CuAu-ordered GaSb0.5As0.5, substitutional selenium impurity at the antimony site (Se_Sb), 1 in 8 by DFT (PBE) → lattice constant a 4.228 Å, lattice constant c 5.995 Å, mean distance from the doped site to its 4 nearest neighbours 2.624 Å, change in volume per atom -0.176 %
Cs2ScAgCl6 (Fm-3m), neutral cesium vacancy defect (Vac_Cs), 30-atom cell, from the pure elements by DFT (PBEsol) → formation energy 4.99 eV